Simulation summary

Mn₄AgAl₅ (space group P4/mmm, tetragonal) by DFT-PBEsol => magnetic moment 0.9 μB/atom
beta-PbO (space group Pbcm) by HSE06+BSE => reflectance at 589 nm 24.40 %, refractive index at 589 nm 2.952 [lab value: refractive index = 2.51 (massicot, at 589 nm)]
Ba₂BiSb₃O₈ (space group Cm, monoclinic) by rev-vdW-DF2 => formation energy -2.0 eV/atom
Y₂GeC (space group P6₃/mmc, hexagonal) by SevenNet-l3i5 (machine-learned potential) => lowest optical phonon at the zone centre (negative if imaginary) 60.36 cm⁻¹
Zr4PtIn2Ga (space group I4/mmm) by DFT-HSE06 => calculated band gap 0.0 eV
AuPO₂ (space group Pm, monoclinic) by PBEsol+D3 => electron effective mass 0.90 m_e
PdInSn (space group R3m) by revTPSS => density of states within about 0.2 eV of the Fermi level 0.451 states/eV per atom, mean Fermi velocity 7.392 10⁵ m/s
Cr₂Cu₅Ni (space group I4/mmm, tetragonal) by DFT-r2SCAN => density 8.152 g/cm³, mean distance to the nearest neighbour 2.571 Å, lattice constant a 5.141 Å, lattice constant c 7.405 Å, mean distance from the Cu site to its 12 nearest neighbours 2.586 Å
InB₃N₃P (space group Amm2, orthorhombic) by WC => density of states within about 0.2 eV of the Fermi level 0.324 states/eV per atom
ZrSiSe (space group P4/nmm) by DFT-r2SCAN => calculated band gap 0.0 eV
Cs₂ZrClBr₅ (space group I4mm, tetragonal) by TPSSh => volume 39 Å³/atom
Cs₂LiNF₆ (space group Fm3̄m, cubic), under 3 GPa by GLLB-SC => electron effective mass 2.62 m_e